Within band alignment (HSE06, as a correction to r2SCAN+U+rVV10), hexagonal perovskite barium nickelate(10-10) is found to have a conduction-band discontinuity with respect to InP (HSE06 hybrid functional, lowest-energy surface) of 2.18 eV and a HSE06 valence band offset (hole barrier) from InP at the most stable surface of -0.35 eV.